Compound	Symmetry	Functional	Result
Ca₂CoWO₆ (calcium cobalt tungsten oxide)	C2/m, #12	HSE06	calculated least direct gap 3.29 eV; calculated band gap with spin-orbit coupling 3.14 eV
La2Tc2Cl	P63/mmc	r2SCAN+rVV10	unscreened plasma energy of free electrons 1.99 eV; least unscreened plasma energy over polarisations 0.49 eV; lowest plasmon 11.13 eV; sunlight absorbed by an opaque piece 52 %; daylight through a 10 nm film 33 %; width of hyperbolic range 0.00 eV